First-principles data

HSE06 run on HfZrO4 (Pc), Sc on Hf's site next to a vacancy of O, polar orthorhombic phase, Hf and Zr in alternate (001) planes, charge +2, spin 1/2, on the O site with 2 Hf and 1 Zr at a mean 2.11 Å, about C1 symmetry, nucleus: Hf with 7 O at 2.06 to 2.26 Å, 3.16 Å from the atom with the most spin (remark: the isotropic part lacks core polarization) finished: isotropic ¹⁷⁷Hf hyperfine coupling a = -1.70 MHz, axial ¹⁷⁷Hf hyperfine coupling b (A∥ = a + 2b) = 0.21 MHz
PBEsol run on vanadium trialuminide (Al3V) (#139), defect pair of a vanadium vacancy defect and an oxygen interstitial defect (Va_V–O_i), D0_22 structure (remark: not checked against measurements) finished: formation energy relative to that of O's most stable site (extreme Al-rich limit, where a native defect costs no energy) = 0.00 eV, formation energy relative to that of O's most stable site (extreme V-rich limit, where a native defect costs no energy) = 0.61 eV, formation energy relative to that of O's most stable site (chemical potentials midway between their two extremes) = 0.00 eV
ωB97M-V//ωB97X-D3(BJ) run on reactant complex of the gas-phase abstraction Ti(CH3CH(CH3)O)4 + OH → Ti(CH3CH(CH2)O)(CH3CH(CH3)O)3 + H2O, spin-1/2 state (remark: not checked against measurements) finished: enthalpy at 298 K relative to the separated reactants = -73.6 kJ/mol
HISS run on V_O close to the interface in SiO2/Si(001) model 3, 5.7 Å into the amorphous SiO2 from interface 1, total charge 0, reaction: Si-Si + a free H atom → Si• + H-Si, or a bridge of H (remark: one path at one site in one model; not checked against measurements) finished: energy of the initial state relative to the neutral site alone and a free H atom = 0.02 eV, energy of the transition state relative to the neutral site alone and a free H atom = 0.07 eV, energy of the final state relative to the neutral site alone and a free H atom = -2.07 eV
HSE06 on r2SCAN geometries run on amorphous In-Ga-Zn oxide (In:Ga:Zn = 4:1:1), H atom (neighbours Zn at 1.68 Å (which has 3 O), In at 1.87 Å (4 O); nearest O at 2.56 and 2.61 Å) at an O vacancy holding one H (charge -1; as H on metal; the missing O was bonded to 2 In, 1 Ga and 1 Zn; nearest metals In at 1.7 Å, Ga at 1.8 Å, Zn at 2.3 Å, In at 2.5 Å and Zn at 3.8 Å) (remark: such values missed their lab check, which had only other elements; a learned potential made the glass; metals trap two of the electrons, and in HSE06 such forms are almost never as stable as charge +1) finished: quadrupole coupling C_Q of ²H = 0.087 MHz, field-gradient asymmetry η = 0.04
r2SCAN run on a-GaZnO (Ga:Zn = 1:1), O atom (bonded to 2 Ga and 1 Zn; 2.69 Å from the defect) at an O vacancy holding one H (charge +1; as H on metal; the missing O was bonded to 3 Ga; nearest metals Ga at 1.9 Å, Ga at 2.4 Å, Ga at 2.8 Å, Zn at 2.9 Å and Zn at 3.4 Å) (remark: not checked against measurements; a learned potential made the glass; without the cell's charged background, about 0.2 eV higher per unit of positive charge; with the core hole its sign may differ) finished: initial-state O 1s binding-energy shift (relative to its element's mean in the defect-free film) = 0.28 eV, initial-state O 1s binding-energy shift (relative to the same atom without the defect) = 0.42 eV
r2SCAN run on zinc-blende ZnSe, defect pair of a hydrogen interstitial defect and a zinc vacancy defect (H_i–Vac_Zn), minimum-energy configuration at every charge state (remark: not checked against measurements) finished: lowest principal value of the elastic dipole (positive if it expands the crystal) (charge -1, Fermi level at the valence band top) = -3.9 eV, middle principal value of the elastic dipole (positive if it expands the crystal) (charge -1, Fermi level at the valence band top) = -2.1 eV, highest principal value of the elastic dipole (positive if it expands the crystal) (charge -1, Fermi level at the valence band top) = -2.1 eV
r2SCAN with HSE06 band edges run on calcium difluoride (CaF2) (#225), rhenium on the calcium site (ReCa) finished: zero phonon line (electron capture at charge +2) = 5.03 eV, relaxation energy (electron capture at charge +2) = 1.33 eV, mean phonon energy (electron capture at charge +2) = 61 meV, lower bound on the Huang Rhys factor (electron capture at charge +2) = 21.8, classical barrier to nonradiative capture (electron capture at charge +2) = 2.58 eV, emission width at 300 K (electron capture at charge +2) = 0.74 eV
r2SCAN+rVV10 run on SiO2 (amorphous, surface OH: 4.1 nm⁻²), band of the antisymmetric C-H stretch of CH3 bonded to N (the lower in wavenumber of 2 such; 2 modes per cell) at the reacting site before the step (O)2Hf(NEtMe)2* + H2O → (O)2Hf(NEtMe)(OH)* + HNEtMe (earlier: Hf(NEtMe)4 binds at O-H and loses NEtMe as HNEtMe, then the grafted group loses NEtMe as HNEtMe to another O-H), cell covering 1.5 square nanometres (remark: one small patch, and a learned potential made the glass) finished: mean length of the stretching bonds = 1.100 Å, Cartesian force constant between the bond's two atoms (along the bond) = 27.7 eV/Å²
r2SCAN ΔSCF on HSE06 geometries run on Al2O3 on (0001) GaN, Ga atom (bonded to 1 O at 1.93 Å and 3 N at 1.93 to 1.95 Å; bonded to the added O; 1.6 Å into the GaN from the interface at the N face (000-1) of GaN) at an N dangling bond (backed by three Ga) with O in place of the N (charge 0; 1.2 Å into the GaN from the interface at the N face (000-1) of GaN) in a stack (remark: atoms' shifts narrowly missed their lab check; one small model of the interface; the glass has partly ordered) finished: core-level Ga 2p binding-energy shift (relative to the same atom without the defect) = 0.17 eV
r2SCAN+rVV10 run on freestanding (111) membrane of 5 cation layers taken from the rhombohedral R3 polymorph of HfO2, (hkl) referred to 5.1 × 5.1 × 5.1 Å, 1 HF adsorbed on either face per 44 Å² cell, faces denoted by the polarization sense as cut (remark: not checked against measurements; the film left that phase as it relaxed, and what it became depends on the search) finished: mean bond length of F bound to 1 cation (at the polarization's negative face) = 1.94 Å, mean Bader charge of F bound to 1 cation (at the polarization's negative face) = -0.72 e, mean bond length of O bound to 3 cations (at the polarization's negative face) = 2.15 Å, mean Bader charge of O bound to 3 cations (at the polarization's negative face) = -1.32 e, mean bond length of O bound to 4 cations (at the polarization's negative face) = 2.21 Å, mean Bader charge of O bound to 4 cations (at the polarization's negative face) = -1.34 e
r2SCAN on HSE06 geometries run on hexagonal lanthanum(III) oxide (#164), defect pair of interstitial oxygen and interstitial oxygen (O_i–O_i), charge -1, spin 1/2, about C1 symmetry, nucleus: O with 1 O at 1.44 Å and 4 La at 2.47 to 3.11 Å, part of the defect, 5.64 Å from the atom with the most spin (remark: this charge is never the stable one) finished: quadrupole coupling eQVzz/h of ¹⁷O = -17.7 MHz, net spin on the atom (in its Voronoi cell) = 0.000 electrons